crystal	symmetry	system	functional	mean density of states in a window of roughly ±0.2 eV centred on EF [states/eV per atom]	average electron speed at the Fermi level [10⁵ m/s]	ΔE vs. the undeformed cell [meV/atom]	average in-plane stress (tensile positive) [GPa]
orthorhombic PdNb₂	Fmmm, #69	biaxial ε∥ = -1%, (100) plane	hybrid DFT (HSE06)	0.548	6.161	1.450	-1.522